Calculated properties

Q: What does optB88-vdW//rev-vdW-DF2 give for CH3N(CH3)CH2C(CH3)O(ads) on Ni2Al3(10-11) with Al termination (remark: the same calculation in rev-vdW-DF2 missed its lab check on binding energies)?
A: The ΔG of adsorption at 200 °C and a pressure of 10 Pa, harmonic adsorbate model is -1.68 eV, the ΔG of adsorption at 300 °C and a pressure of 10 Pa, harmonic adsorbate model is -1.35 eV and the ΔG of adsorption at 400 °C and a pressure of 10 Pa, harmonic adsorbate model is -1.02 eV.